DFT results

Ca₂Ir₂In(011) slab [Immm], terminated by In over CaIr; DFT-r2SCAN; workfunction 3.9 eV
M-type TbTaO₄, V_{O} center, Wyck. 8f, x/a = 0.24, y/b = 0.47, z/c = 0.21; r2SCAN with HSE06 band edges; number of unpaired spins in charge state +2 0.00; number of unpaired spins in charge state +1 1; number of unpaired spins in charge state 0 0.00; number of unpaired spins in charge state -1 1; number of unpaired spins in charge state -2 0.00
Ca₂Cu₂Al₃(010) slab [C2/m], terminated by Ca₂Cu₂Al₃ over Ca₂Cu₂Al₃; DFT-r2SCAN; workfunction 3.6 eV
Ca₃Ga₂P₄ [C2/c], Ga_{Ca} center, atomic position 4e: 0, 0.1, 0.25; r2SCAN with HSE06 band edges (remark: further charges may be stable); number of unpaired spins in charge state +1 0.00; number of unpaired spins in charge state 0 1; number of unpaired spins in charge state -1 0.00
ordered Sr₀.₅Ca₀.₅O(001) slab [I4₁/amd], terminated by O over SrCa, from the bulk band edges; DFT-HSE06; ionisation energy 4.7 eV
2H-WS2 [P63/mmc], S on W's site; DFT-HSE06; acceptor level (0/-) above E_v 0.93 eV; acceptor level (0/-) below E_c 0.66 eV
Pt(Te₁₋ₓSₓ)₂ (x = 0.76) [P3̄m1], randomly substituted solid solution; r2SCAN+rVV10; mean atomic volume 21 Å^3/atom
Fe7Al [I4/mmm], dilute Mn solute; DFT-r2SCAN (remark: it replaces Fe; with a chemical potential of 0.0 eV for the replaced atom); ΔH_sol (elemental solute reference) 0.27 eV